* amorphous SiO2 with 4.1 OH per nm², carrying the product of O-H* + Mo(PhEt)2 → O-Mo(PhEt)(PhEt·H)*, reaction Mo(PhEt)(PhEt·H)* + H2 → MoH(PhEt)(PhEt·H)* + H* (with that H on an atom that held the fragment), 1.45 nm² cell: optB88-vdW//r²SCAN+rVV10 (remark: not checked against measurements; a product has no bond to the surface, and might desorb; a structure isn't fully relaxed; one patch of a glass that a learned potential made; other bonds change too; the precursor's own reaction is doubtful; the slab has a lower form) reaction energy from the separated reactants to the adsorbed products 0.01 eV
* bare Si(100) with tilted surface dimers in a p(2×2) arrangement, etch step (*Si)2(*SiI)SiI → the surface without it + SiI2(g) (SiI2 leaving, with its neighbour's I; once the site has reacted with 1 I2), 1.18 nm² surface cell: rev-vdW-DF2//r²SCAN+rVV10 (remark: r2SCAN+rVV10 missed its lab check on desorption; for the first to leave a perfect terrace) reaction energy to the separated products 5.03 eV, E_des(product) 2.50 eV
* HCOOH* → COOH* + H* on Mo(110) precovered with 2.7 CH2CHCH2/nm², surface cell area 1.12 nm²: RPBE//rev-vdW-DF2 (remark: not checked against measurements) reaction energy with each species adsorbed separately -0.83 eV
* reaction RuO(tmm)* → Ru(tmm)* + O* on Ru(0001), tmm: trimethylenemethane: RPBE//rev-vdW-DF2 (remark: this method puts whole depositions too far uphill) reaction energy with each species adsorbed separately -0.06 eV
* amorphous HfO2 surface with an OH density of 6.7 nm⁻², reaction HfCp(NMe2)3 → HfCp(NMe2)3* (between the inhibitors; HfCp(NMe2)3 = (cyclopentadienyl)tris(dimethylamido)hafnium) at a full inhibitor layer of 1,3-dimethylimidazol-2-ylidene (bound by IMe + H* → C5H9N2*; 0.8 per nm²), 1.19 nm² supercell: ωB97M-V//r²SCAN+rVV10 (remark: not checked against measurements; one patch of a glass that a learned potential made) reaction energy from the separated reactants to the adsorbed products -2.11 eV
* reaction AlH(acac)* → Al(acac)* + H* on Rh(111), acac: acetylacetonate: r²SCAN+rVV10//rev-vdW-DF2 (remark: this method puts whole depositions too far uphill; the slab's lower magnetic state isn't used) reaction energy with each species adsorbed separately 0.06 eV
* N(CH3)3(a) → CH3N(CH2)CH3(a) + H(a) on the Co(0001) facet: r²SCAN+rVV10//rev-vdW-DF2 (remark: not checked against measurements) reaction energy with each species adsorbed separately -0.14 eV
* Si0.5Ge0.5(100)-(2×1):H (1 H per dimer atom), reaction AsH3 → AsH2* + H* (opening one of the surface's Si-Ge bonds), 1.22 nm² supercell: r²SCAN+rVV10 (remark: not checked against measurements; one random arrangement of the alloy) reaction energy from the separated reactants to the adsorbed products -0.44 eV
* the reaction HCHO* → HCO* + H* on Cu(111): r²SCAN+rVV10//rev-vdW-DF2 (remark: not checked against measurements) reaction energy with each species adsorbed separately 0.20 eV
* elementary step AlH(CH3)2Cl* + TaCl4* → Al(CH3)2Cl* + TaHCl4* on Al-terminated Al3Ta(110): rev-vdW-DF2 (remark: this method puts whole depositions too far uphill; the program warned about an electronic state) reaction energy with each species adsorbed separately 0.14 eV
* reaction Hacac* → acac* + H* on Al-terminated θ-CuAl2(001), Hacac: acetylacetone (enol), acac: acetylacetonate: r²SCAN+rVV10//rev-vdW-DF2 (remark: not checked against measurements; the surface itself rearranges) reaction energy with each species adsorbed separately -0.92 eV
* CH2CC(a) → CHCC(a) + H(a) on NiSi(111)-Ni/Si: rev-vdW-DF2 (remark: not checked against measurements) reaction energy with each species adsorbed separately -0.31 eV
* reaction ring-C6* → chain-C6* on Si-terminated PtSi(011) (axes b < a < c), chain-C6: a chain of bare carbon atoms, ring-C6: a ring of bare carbon atoms: optB88-vdW//rev-vdW-DF2 (remark: not checked against measurements) reaction energy with each species adsorbed separately -1.18 eV
* reaction Mo((CH3)3CN)2* → Mo((CH3)3CN)* + (CH3)3CN* on Si-terminated tetragonal MoSi2(112): r²SCAN+rVV10//rev-vdW-DF2 (remark: this method puts whole depositions too far uphill) reaction energy with each species adsorbed separately -0.09 eV
* AlH3(N(CH3)3)* → AlH3* + N(CH3)3* on the W(110) surface: optB88-vdW//rev-vdW-DF2 (remark: this method puts whole depositions too far uphill) reaction energy with each species adsorbed separately 0.48 eV
* NH2/NH-terminated amorphous Si3N4 (4.3 NH2/nm², 4.3 NH/nm²), reaction N-H* + SiHCl3 → N-SiHCl2* + HCl, 1.16 nm² supercell: optB88-vdW//r²SCAN+rVV10 (remark: not checked against measurements; its edge-sharing tetrahedra may be unusually reactive; one patch of a glass that a learned potential made; the slab has a lower form) E(separated products) − E(separated reactants) -0.20 eV